Computed values

Within r2SCAN+rVV10, LiSrAs in P63/mmc (remark: without LO-TO splitting) is found to have a highest Γ-point phonon frequency of 393 cm^-1.